[r²SCAN] Ca13Nb3Si8O36 in P1 (remark: the magnetic order is undecided): magnetic moment = 0.02 μ_B/atom